DFT results

Crystal	Symmetry	System	Theory	Remark	Result
δ′-NbN	-	-1% axial strain in the [0001] direction	optB88-vdW	-	lowest optical phonon at the zone centre (negative if imaginary) 170.5 cm⁻¹
Cu3CsO2	P-3m1, trigonal	-	DFT-PBE	-	lowest optical phonon at the zone centre (negative if imaginary) 32.42 cm⁻¹; mean electronic relative permittivity 4.420; long-wavelength refractive index (mean over directions) 2.102
ordered CdSe0.5Te0.5	P-4m2, tetragonal	-	PBE+D3(BJ)	-	lowest optical phonon at the zone centre (negative if imaginary) 32.75 cm⁻¹
antifluorite Mg2Si	-	-	PW91	-	lowest optical phonon at the zone centre (negative if imaginary) 250.5 cm⁻¹
NbLaBa2O6	Fm-3m, cubic	-	RPBE	-	lowest optical phonon at the zone centre (negative if imaginary) -127.5 cm⁻¹
ZnCuO2	P3m1, trigonal	-	MACE-MPA-0 (machine-learned potential)	-	lowest optical phonon at the zone centre (negative if imaginary) 46.45 cm⁻¹
BiAgAsI	R3m, rhombohedral	at the lattice parameters of AgBiPI	MACE-MPA-0+D3(BJ) (machine-learned potential)	-	lowest optical phonon at the zone centre (negative if imaginary) 51.97 cm⁻¹
NiAu2Fe	P4/mmm, tetragonal	-	SevenNet-l3i5 (machine-learned potential)	doubtful: it relaxed to a cell whose proportions differ from the given one's by over 8%	lowest optical phonon at the zone centre (negative if imaginary) 60.30 cm⁻¹